hydroxylated rutile SnO2(110), with 4.7 terminal OH and 4.7 bridging OH per nm², reaction O-H* + MoOCl4 → O-MoCl4(OH)*, 1.29 nm² cell, gas at 10 Pa by transition-state theory on r²SCAN+rVV10 (remark: this method missed its lab check on sticking probabilities; a lower, reacted state exists; includes a surface proton's move; other bonds change too; sensitive to the slab's thickness; the saddle may be that of another motion; with estimated vibrations) -> base-10 logarithm of the Arrhenius A factor for reaction from the adsorbed precursor state in s⁻¹ at 250 °C 12.6, decadic logarithm of the rate coefficient in s⁻¹ for reaction out of the adsorbed state at 250 °C 4.6
clean (110) surface of tungsten, reaction [C8H18O3P]H* + HfCl4 → [C8H18O3P]HfCl3* + HCl at a full inhibitor layer of octylphosphonic acid (bound by OctPO3H2 → PC8H18O3* + ½ H2; 5.4 per nm²), 1.48 nm² supercell, gas pressure 10 Pa by transition-state theory on r²SCAN+rVV10 (remark: not checked against measurements; from a constrained structure, not a true saddle; with estimated vibrations) -> base-10 logarithm of the Arrhenius A factor for reaction from the adsorbed precursor state in s⁻¹ at 250 °C 11.3, decadic logarithm of the rate coefficient in s⁻¹ for reaction out of the adsorbed state at 250 °C -30.2
uncovered cubic TaN(100) in a distorted form, reaction Ru(dmbd)(CO)3 → Ru(dmbd)(CO)2* + CO* (Ru(dmbd)(CO)3 = tricarbonyl(2,3-dimethylbutadiene)ruthenium), 1.54 nm² supercell, gas pressure 10 Pa by transition-state theory on r²SCAN+rVV10 (remark: this method missed its lab check on sticking probabilities; a lower path may exist; a structure isn't fully relaxed; an unconfirmed saddle; includes a rearrangement of the surface; its electronic state is in doubt; the adsorbed molecule has a nearly broken bond; the ideal slab's distortion is peculiar to this cell; with estimated vibrations) -> base-10 logarithm of the Arrhenius A factor for reaction from the adsorbed precursor state in s⁻¹ at 250 °C 13.6, decadic logarithm of the rate coefficient in s⁻¹ for reaction out of the adsorbed state at 250 °C 4.0
clean (110) surface of molybdenum, reaction [C4H9S]* + Si(OH)(OtBu)3 → OH* + [C4H9S]Si(OtBu)3 (Si(OH)(OtBu)3 = tris(tert-butoxy)(hydroxy)silane) at a full inhibitor layer of butanethiol (bound by BuSH → C4H9S* + ½ H2; 5.9 per nm²), less one molecule per cell,, 1.54 nm² supercell, gas pressure 10 Pa by transition-state theory on r²SCAN+rVV10 (remark: not checked against measurements; a surface atom is drawn up, over an unknown barrier; from a constrained structure, not a true saddle; with estimated vibrations) -> base-10 logarithm of the Arrhenius A factor for reaction from the adsorbed precursor state in s⁻¹ at 250 °C 12.2, decadic logarithm of the rate coefficient in s⁻¹ for reaction out of the adsorbed state at 250 °C -62.3
clean (111) surface of copper, reaction Ru(tmm)(CO)3 → Ru(tmm)(CO)2* + CO* (Ru(tmm)(CO)3 = tricarbonyl(trimethylenemethane)ruthenium) at a full inhibitor layer of 1-octanethiol (bound by OctSH → C8H17S* + ½ H2; 6.1 per nm²), less one molecule per cell,, 1.48 nm² supercell, gas pressure 10 Pa by transition-state theory on r²SCAN+rVV10 (remark: not checked against measurements; a higher saddle may lie on the way; an unconfirmed saddle; the inhibitors move aside, over an unknown barrier; with estimated vibrations) -> base-10 logarithm of the Arrhenius A factor for reaction from the adsorbed precursor state in s⁻¹ at 250 °C 12.6, decadic logarithm of the rate coefficient in s⁻¹ for reaction out of the adsorbed state at 250 °C -16.0
clean (111) surface of platinum, reaction Hf(NMe2)4 → Hf(NMe2)3* + NMe2* (Hf(NMe2)4 = tetrakis(dimethylamido)hafnium) at a full inhibitor layer of pyridine (bound by pyridine → C5H4N* + ½ H2; 4.2 per nm²), 1.67 nm² supercell, gas pressure 10 Pa by transition-state theory on r²SCAN+rVV10 (remark: not checked against measurements; from a constrained structure, not a true saddle; with estimated vibrations) -> base-10 logarithm of the Arrhenius A factor for reaction from the adsorbed precursor state in s⁻¹ at 250 °C 7.9, decadic logarithm of the rate coefficient in s⁻¹ for reaction out of the adsorbed state at 250 °C -23.1
Ru(0001) surface covered by a quarter monolayer of oxygen on hcp sites in a (2×2) pattern, reaction Ru(EtCp)2 → C14H17Ru* + H* (by C-H scission, on the surface's metal atoms; Ru(EtCp)2 = bis(ethylcyclopentadienyl)ruthenium) at a full inhibitor layer of butanethiol (bound by BuSH → C4H9S* + ½ H2; 5.7 per nm²), 1.76 nm² supercell, gas pressure 10 Pa by transition-state theory on r²SCAN+rVV10 (remark: not checked against measurements; from a constrained structure, not a true saddle; with estimated vibrations) -> base-10 logarithm of the Arrhenius A factor for reaction from the adsorbed precursor state in s⁻¹ at 250 °C 14.1, decadic logarithm of the rate coefficient in s⁻¹ for reaction out of the adsorbed state at 250 °C -39.3
a-Al2O3 slab with 7.2 surface OH per nm², reaction [C6H6N]* + InMe3 → Me* + [C6H6N]InMe2 (InMe3 = trimethylindium) at a full inhibitor layer of aniline (bound by aniline + OH* → C6H6N* + H2O; 4.5 per nm²), 1.11 nm² supercell, gas pressure 10 Pa by transition-state theory on r²SCAN+rVV10 (remark: not checked against measurements; one patch of a glass that a learned potential made; the slab has a lower form; with estimated vibrations) -> base-10 logarithm of the Arrhenius A factor for reaction from the adsorbed precursor state in s⁻¹ at 250 °C 9.1, decadic logarithm of the rate coefficient in s⁻¹ for reaction out of the adsorbed state at 250 °C -10.3
amorphous HfO2 with 6.7 OH per nm², reaction O-[C3H9Si]* + HfCp(OMe)3 → O-Hf(C5H5)(OMe)2* + [C3H9Si]OMe (HfCp(OMe)3 = (cyclopentadienyl)trimethoxohafnium) at a full inhibitor layer of (dimethylamino)trimethylsilane (bound by SiMe3(NMe2) + H* → SiC3H9* + C2H7N; 2.5 per nm²), less one molecule per cell,, 1.19 nm² cell, gas at 10 Pa by transition-state theory on r²SCAN+rVV10 (remark: not checked against measurements; from a constrained structure, not a true saddle; one patch of a glass that a learned potential made; with estimated vibrations) -> base-10 logarithm of the Arrhenius A factor for reaction from the adsorbed precursor state in s⁻¹ at 250 °C 13.1, decadic logarithm of the rate coefficient in s⁻¹ for reaction out of the adsorbed state at 250 °C 0.4
amorphous SiO2 with 4.1 OH per nm², reaction O-[C3H9Si]* + LaCp3 → O-La(C5H5)2* + [C3H9Si]C5H5 (LaCp3 = tris(cyclopentadienyl)lanthanum) at a full inhibitor layer of (dimethylamino)trimethylsilane (bound by SiMe3(NMe2) + H* → SiC3H9* + C2H7N; 2.8 per nm²), less one molecule per cell,, 1.45 nm² cell, gas at 10 Pa by transition-state theory on r²SCAN+rVV10 (remark: not checked against measurements; one patch of a glass that a learned potential made; the slab has a lower form; with estimated vibrations) -> base-10 logarithm of the Arrhenius A factor for reaction from the adsorbed precursor state in s⁻¹ at 250 °C 11.5, decadic logarithm of the rate coefficient in s⁻¹ for reaction out of the adsorbed state at 250 °C -18.3
TiN(100) (clean surface), reaction MoO2Br2 → MoO2Br* + Br* at a full inhibitor layer of acetylacetone (enol) (bound by Hacac → C5H7O2* + ½ H2; 3.4 per nm²), less one molecule per cell,, 1.78 nm² supercell, gas pressure 10 Pa by transition-state theory on r²SCAN+rVV10 (remark: not checked against measurements; from a constrained structure, not a true saddle; the adsorbed precursor is ionized, so this holds only at about one per cell; the top may be a constrained point on the way into the layer; with estimated vibrations) -> base-10 logarithm of the Arrhenius A factor for reaction from the adsorbed precursor state in s⁻¹ at 400 °C 11.5, decadic logarithm of the rate coefficient in s⁻¹ for reaction out of the adsorbed state at 400 °C 11.7
hydroxyl-covered wurtzite ZnO(0001) (bridging OH coverage 5.6 nm⁻²), reaction Ru(EtCp)2 → Ru(EtCp)* + EtCp* (Ru(EtCp)2 = bis(ethylcyclopentadienyl)ruthenium) at a full inhibitor layer of aniline (bound by aniline + OH* → C6H6N* + H2O; 4.9 per nm²), 1.44 nm² supercell, gas pressure 10 Pa by transition-state theory on r²SCAN+rVV10 (remark: not checked against measurements; from a constrained structure, not a true saddle; the polar slab has an unscreened field; with estimated vibrations) -> base-10 logarithm of the Arrhenius A factor for reaction from the adsorbed precursor state in s⁻¹ at 250 °C 13.6, decadic logarithm of the rate coefficient in s⁻¹ for reaction out of the adsorbed state at 250 °C -78.6
Cl-passivated Si(100)-2×1 with each dimer atom bonded to one Cl, reaction Cl* + MoOCl4 → MoOCl5* (bound by one of its O in the place of that Cl), 1.18 nm² supercell, gas pressure 10 Pa by transition-state theory on r²SCAN+rVV10 (remark: this method missed its lab check on sticking probabilities; with estimated vibrations) -> base-10 logarithm of the Arrhenius A factor for reaction from the adsorbed precursor state in s⁻¹ at 250 °C 11.7, decadic logarithm of the rate coefficient in s⁻¹ for reaction out of the adsorbed state at 250 °C 1.7
amorphous MoO3 with 4.1 × 10¹⁴ OH/cm² (model of Mo native oxide), reaction [C2H5O]* + Ru(EtCp)2 → EtCp* + [C2H5O]Ru(EtCp) (Ru(EtCp)2 = bis(ethylcyclopentadienyl)ruthenium) at a full inhibitor layer of ethanol (bound by EtOH + OH* → C2H5O* + H2O; 3.4 per nm²), 1.46 nm² supercell, gas pressure 10 Pa by transition-state theory on r²SCAN+rVV10 (remark: not checked against measurements; from a constrained structure, not a true saddle; its electronic state is in doubt; one patch of a glass that a learned potential made; the products lie above the transition state; with estimated vibrations) -> base-10 logarithm of the Arrhenius A factor for reaction from the adsorbed precursor state in s⁻¹ at 250 °C 13.2
a-Si3N4 with 4.3 NH2/nm² and 4.3 NH/nm², reaction [C9H21NO3Si]H* + Ru(EtCp)2 → [C9H21NO3Si]Ru(EtCp)* + EtCpH (Ru(EtCp)2 = bis(ethylcyclopentadienyl)ruthenium) at a full inhibitor layer of (3-aminopropyl)triethoxysilane (bound by APTES → SiC9H22NO3* + H*; 1.7 per nm²), less one molecule per cell,, 1.16 nm² supercell, gas pressure 10 Pa by transition-state theory on r²SCAN+rVV10 (remark: not checked against measurements; its edge-sharing tetrahedra may be unusually reactive; one patch of a glass that a learned potential made; the slab has a lower form; with estimated vibrations) -> base-10 logarithm of the Arrhenius A factor for reaction from the adsorbed precursor state in s⁻¹ at 250 °C 12.9, decadic logarithm of the rate coefficient in s⁻¹ for reaction out of the adsorbed state at 250 °C -17.9
OH-terminated wz-CoO(0001), 5.7 bridge-bonded OH per nm², a model for cobalt's native oxide, reaction [C4H9S]* + MoO2Cl2 → Cl* + [C4H9S]MoO2Cl* at a full inhibitor layer of butanethiol (bound by BuSH + OH* → C4H9S* + H2O; 5.7 per nm²), 1.40 nm² supercell, gas pressure 10 Pa by transition-state theory on r²SCAN+rVV10 (remark: not checked against measurements; from a constrained structure, not a true saddle; the top may be a constrained point on the way into the layer; with estimated vibrations) -> base-10 logarithm of the Arrhenius A factor for reaction from the adsorbed precursor state in s⁻¹ at 400 °C 12.2
OH-terminated 4H-SiC(0001) (one OH per surface Si atom), reaction O-H* + Ru(PhEt)(Et-chd) → O-Ru(Et-chd)(PhEt·H)* (Ru(PhEt)(Et-chd) = (1-ethyl-1,4-cyclohexadiene)(ethylbenzene)ruthenium), 0.98 nm² supercell, gas pressure 10 Pa by transition-state theory on r²SCAN+rVV10 (remark: this method missed its lab check on sticking probabilities; a lower path may exist; crowded by its periodic images; on the hexagonally stacked one of this polytype's two terraces; with estimated vibrations) -> base-10 logarithm of the Arrhenius A factor for reaction from the adsorbed precursor state in s⁻¹ at 250 °C 11.7, decadic logarithm of the rate coefficient in s⁻¹ for reaction out of the adsorbed state at 250 °C -8.8